With DFT-HSE06, we obtain for Nb on Hf's site next to interstitial F in monoclinic HfO2 (P21/c) (charge -2, spin 1, about C1 symmetry, nucleus: Hf with 7 O at 2.07 to 2.23 Å, 3.47 Å from the atom with the most spin) (remark: hardly checked against measurements for such a metal; the isotropic part lacks core polarization) an isotropic ¹⁷⁷Hf hyperfine coupling a of 6.20 MHz and an axial ¹⁷⁷Hf hyperfine coupling b (A∥ = a + 2b) of 0.22 MHz.